Computed values

## monoclinic C18H15NO2 (space group P21), at p = 1.5 GPa
LDA results
hole effective mass (harmonic mean over directions): 4.230 m₀

## orthorhombic Mg3FeO4 (magnesium iron oxide) (space group Cmmm)
HSE06 results
remark: not the ground state
hole effective mass (harmonic mean over directions): 4.436 m₀
largest atomic spin magnetic moment: 3.572 μ_B

## rhombohedral TiSi4C5 (space group R3m), ε = +2% along [1-100], all other strain components zero
r²SCAN results
hole effective mass (harmonic mean over directions): 0.805 m₀
ΔE vs. the undeformed cell: 5.823 meV/atom
stress along the uniaxial loading direction (positive for tension): 8.591 GPa

## trigonal Mg3Zn3S2Se4 (space group P3m1), at p = 1 GPa
WC results
hole effective mass (harmonic mean over directions): 0.425 m₀

## cubic Bi2Si2O7 (space group Fd-3m)
r²SCAN results
remark: doubtful
hole effective mass (harmonic mean over directions): 2.531 m₀

## PbSnS2 (space group Amm2), +1% biaxial strain in the (001) plane
HSE06 results
remark: doubtful
hole effective mass (harmonic mean over directions): 0.219 m₀

## rhombohedral Cd4ZnS5 (cadmium zinc sulfide) (space group R3m), (0001) biaxial strain, ε_∥ = +2.4%, ε_⊥ = 0
vdW-DF2 results
hole effective mass (harmonic mean over directions): 0.311 m₀

## C4H4N8 (space group P21/c)
HSE06+D3 results
remark: doubtful
hole effective mass (harmonic mean over directions): 3.037 m₀

## orthorhombic Ag2ZrSe3 (silver zirconium selenide) (space group Cmc21)
GGA-PBEsol results
hole effective mass (harmonic mean over directions): 0.479 m₀

## InGa3Al2N6 (space group R3), -3% biaxial strain in the (11-20) plane
GGA-PBEsol results
hole effective mass (harmonic mean over directions): 0.584 m₀
ΔE vs. the undeformed cell: 24.30 meV/atom
mean in-plane normal stress in the tension-positive convention: -11.23 GPa

## orthorhombic Al4GaNP4 (space group Imm2), ε_[001] = +1%, uniaxial
LDA results
hole effective mass (harmonic mean over directions): 0.418 m₀

## trigonal HfP2O6F2 (space group P-3m1)
r²SCAN results
remark: doubtful
hole effective mass (harmonic mean over directions): 2.144 m₀

## rhombohedral HfSn2S3Se3 (space group R3)
r2SCAN+rVV10 results
hole effective mass (harmonic mean over directions): 0.448 m₀

## 8H-zinc sulfide (space group P63mc), (11-20) in-plane biaxial strain of -2.4%
r²SCAN results
hole effective mass (harmonic mean over directions): 0.446 m₀
ΔE vs. the undeformed cell: 10.11 meV/atom
mean in-plane normal stress in the tension-positive convention: -3.291 GPa
experiment: unstrained ZnS (phase not stated): hole mass 0.59 m_e

## monoclinic C2HgN2S2 (space group C2/m)
r2SCAN+D4 results
hole effective mass (harmonic mean over directions): 1.059 m₀

## C4H3OsO4P (space group Cc)
rev-vdW-DF2 results
remark: doubtful
hole effective mass (harmonic mean over directions): 7.445 m₀